First-principles data

* hcp zinc, biaxial ε_∥ = +2.25%, (11-20) plane: vdW-DF (remark: doubtful) E_strained − E_unstrained 9.559 meV atom⁻¹
* orthorhombic LiPdVO₄ (space group Imma): PBE+U calculated gap between occupied and unoccupied bands at the sampled k-points (may overestimate the band gap, reported as 0 below 0.1 eV) 0.91 eV